crystal  space group  method  resistivity due to phonon scattering at room temperature, calculated with spin-orbit interaction [uOhm cm]  conduction-electron mean free path at room temperature with spin-orbit effects included [nm]
Sc2HfN3  P-3m1  phonons alone in PBEsol, at 300 K, with spin-orbit coupling  12.58  12.2
LaGeBi  No. 63  phonons alone in PBEsol, at 300 K, with spin-orbit coupling  29.03  8.7